Calculations on V2Se3 in P-1, #2 with r²SCAN yield an elastic constant (C44) of 46.0 GPa, an elastic constant (C55) of 44.5 GPa, an elastic constant (C66) of 44.6 GPa, an elastic constant (C14) of 2.4 GPa, an elastic constant (C15) of -5.1 GPa and an elastic constant (C16) of 1.0 GPa.
Calculations on Ti3VGa2 in P-3m1, #164 with r²SCAN yield an elastic constant (C11) of 245 GPa, an elastic constant (C12) of 96.9 GPa, an elastic constant (C13) of 49.2 GPa, an elastic constant (C33) of 251 GPa, an elastic constant (C44) of 70.9 GPa and an elastic constant (C14) of 13.3 GPa.